DFT results

WOI3 (space group Immm) / r²SCAN / formation energy -0.8 eV atom⁻¹
TiNbS4 (space group Pmma) / r²SCAN / formation energy -1.3 eV atom⁻¹
ZnGaSbTe (space group R3m) / an optimally tuned hybrid (PBE-based, with a spin-orbit correction) / offset of the lowest direct gap above the band gap, calculated with the optimally tuned hybrid 0.00 eV
hafnium monoboride (HfB) (space group Cmcm) / isotropic Eliashberg theory in PBEsol / T_c (isotropic Migdal–Eliashberg) 0.2 K [experiment: HfB (cubic, Fm-3m): superconducting temperature 3.1 K]
PdHg2 (space group P4/mmm) / r²SCAN / magnetization M 0.0 Bohr magnetons per atom
Sr3Ca (space group Pm-3m) / anisotropic Eliashberg theory in PBEsol / T_c obtained by solving the anisotropic Eliashberg equations 0.0 K
Li2IrIn (space group F-43m) / GGA-PBEsol / theoretical density 8.81 g/cm3 / DOS at the Fermi level 0.31 per eV per atom
Y2O2(C4O4) (space group C2/m) / r²SCAN+rVV10 / formation energy -1.9 eV atom⁻¹